InGaSSe [R3m] by HSE06+D3 => calculated minimum direct energy gap 1.582 eV
orthorhombic Li2Pt3Ti [Cmmm, no. 65] by HSE06 hybrid DFT => enthalpy of formation -0.87 eV per atom
Li2UO4 [Cmmm] by MS-PBEl => enthalpy of formation -2.58 eV per atom; vs measured: Li2UO4 (Pnma): formation enthalpy -1968.2 kJ/mol, or -2.9141 eV/atom (298.15 K)
monoclinic IrTi5 [C2/m, no. 12] by r2SCAN meta-GGA => density of electronic states g(E) within roughly 0.2 eV on either side of the Fermi level 1.342 states/eV per atom, G_VRH 65.73 GPa, E_Hill 170.8 GPa, νH 0.299, longitudinal sound speed in the polycrystalline material 5.576 km/s, transverse acoustic velocity vT in polycrystalline form 2.986 km/s
C12H16Cl2AuN4O2 [P-1], at 4 GPa by rVV10 => average volume per atom 8.6 A^3/atom
tetragonal In2Cd2AuRu [P4/mmm, no. 123] by r2SCAN meta-GGA (remark: doubtful: the k-mesh, or the interpolation on it, may be too coarse) => lattice constant a 4.513 Å, unit-cell edge length c 26.28 Å
InCuTiCl6 [P312], -1.5% biaxial strain in the (0001) plane by HSE06 hybrid DFT => calculated minimum direct energy gap 1.523 eV
trigonal TiK2N2 [P-3m1, no. 164] by HSE06 hybrid DFT => average volume per atom 18.5 A^3/atom
tetragonal MgK2Cl2I2 [I4/mmm, no. 139], at 2 gigapascals by r2SCAN meta-GGA => strong optical absorption onset E_onset at 10 μm⁻¹ 5.863 eV, R(589 nm) 9.093 %, refractive index at a wavelength of 589 nm 1.863, extinction coefficient κ (λ = 589 nm) 0.000, refractive index at a wavelength of 193 nm 2.782, extinction coefficient κ (λ = 193 nm) 0.381
Pd3AuIn5Sn3 [Cm] by r2SCAN meta-GGA => density 8.881 g/cm³, average distance from each atom to its closest neighbor 2.784 Å, lattice constant a 9.154 Å, cell parameter along the b axis 9.171 Å, unit-cell edge length c 7.897 Å, conventional-cell β 125.3 deg
monoclinic CdPd2 [C2/m, no. 12], using the Pd2In cell parameters by r2SCAN+SOC => density of electronic states g(E) within roughly 0.2 eV on either side of the Fermi level 0.375 states/eV per atom
monoclinic Al2GaIn3As6 [Cm, no. 8], ε_biax = +1.2% in the (001) plane by SevenNet-l3i5 (machine-learned potential) => average volume per atom 26.9 A^3/atom